DFT results

adsorbate-free Si(001)-(2×1), reaction SiH4(g) → SiH3* + H* (dissociative adsorption) at facing atoms of two dimer rows (bare Si and bare Si), 2.36 nm² supercell; transition-state theory on HSE06-D3(BJ)//r2SCAN+rVV10 (remark: r2SCAN+rVV10 missed its lab check on barriers; a state with two lone dangling bonds may have a lower, spin-polarized form); log10 of the gas-surface reaction rate in s⁻¹ per free site at a reactant gas pressure of 1 Torr and 1000 °C 4.6